DFT results

According to PBEsol, Mo diffusion within the Σ5 symmetric tilt grain boundary with (210) boundary plane and [001] tilt axis in fcc Ir (remark: the same calculation in r2SCAN missed its lab check) has an activation energy for diffusion along [001] (including any defect formation energy) of 3.10 eV, an activation energy for diffusion along [1-20] (including any defect formation energy) of 3.43 eV, an activation energy in the easiest direction minus the bulk value of -1.86 eV and a lowest grain-boundary diffusion activation energy relative to bulk, including the segregation energy of -1.95 eV.